Au₂NaRb₂ (Immm, #71)
functional: r2SCAN
elastic shear modulus: 7 GPa
Young's modulus: 17 GPa

ZnCdMg₂S₄ (I4̄2m, #121)
functional: r2SCAN+rVV10
elastic shear modulus: 22 GPa
Young's modulus: 59 GPa

LaGeSb (Cmcm, #63)
functional: r2SCAN+rVV10
incompressibility: 69 GPa

Be₂Rb₂Si₂O₇ (Pnn2, #34)
functional: r2SCAN
magnetic moment per atom: 0.0 μB per atom

Al₄Co₅Si (111) (P4/mmm, #123)
functional: r2SCAN
surface energy σ: 2.3 J/m^2

Ag₂SiSe₃ (100) (Cmc2₁, #36)
functional: r2SCAN
surface energy σ: 0.1 J/m^2

AlInLi₂S₄ (I4̄, #82)
functional: HSE06
calculated smallest direct band-gap energy Eg,dir: 4.08 eV

PtSbTe (P213), (210) surface
functional: r2SCAN
surface energy σ: 0.5 J/m^2

GdTiO3 (Pnma), (121) surface
functional: r2SCAN
surface energy σ: 1.4 J/m^2

double perovskite Sr2AlTaO6 (Fm-3m), (100) surface
functional: DD-RSH-CAM, as a correction to r2SCAN+rVV10
remark: from the mean of two faces 2.1 eV apart; about 0.8 eV more on a face of like energy
ionization energy (IE) calculated with the DD-RSH-CAM hybrid functional: 6.67 eV
EA (DD-RSH-CAM): 0.08 eV

CrB-type ZrSi (111)
functional: r2SCAN
electron work function: 4.1 eV

BiSn₂Cd₂P₃ (C2, #5)
functional: r2SCAN+rVV10
D_calc: 5.72 g/cm³
energy relative to the most stable decomposition products: 57 meV per atom
cohesion energy: 2.91 eV/atom

Si₂S (Cmcm, #63)
functional: HSE06+D3
calculated band gap Eg: 0.6 eV

Ru₇W (P6̄m2, #187), neutral Ru-site vacancy
functional: r2SCAN
total magnetic moment change ΔM upon vacancy formation: 0.00 μB

InPbO₂ (R3̄m, #166)
functional: LDA
calculated band gap Eg: 0.0 eV

Sr2CrO4 (I4/mmm), (100) surface
functional: r2SCAN+U
ionization energy: 3.3 eV

MnNiSiO₄ (Pnma, #62)
functional: HSE06
calculated smallest direct band-gap energy Eg,dir: 4.28 eV
D_calc: 4.46 g/cm³
energy relative to the most stable decomposition products: -18 meV per atom

CdHg₃Te₄ (P4̄3m, #215)
functional: HSE06
calculated band gap Eg: 0.3 eV

Co₈NbHf₃ (R3m, #160)
functional: r2SCAN
D_calc: 11.31 g/cm³
energy relative to the most stable decomposition products: 46 meV per atom
cohesion energy: 5.48 eV/atom
N(EF): 0.66 per eV per atom

gamma-Sm (100)
functional: r2SCAN
electron work function: 2.7 eV
measured: Sm (rhombohedral, R-3m): work function 2.7 eV

AlNb₃B₈ (0001) (P6/mmm, #191)
functional: RPBE
RPBE-calculated hydrogen adsorption energy ΔE_H*: -0.41 eV

Al₃ZnY₂ (Fmmm, #69)
functional: r2SCAN
ΔHf: -0.5 eV/atom

low-temperature monoclinic BaBiO3 (P21/c)
functional: HSE06
magnetic moment per atom: 0.0 μB per atom

Hf3Se2 (P-3m1)
functional: r2SCAN
remark: the magnetic order is undecided
highest magnetic moment on any atom: 0.11 μB
μ_0M_s: 0.06 T
abs(P(EF)): 17 %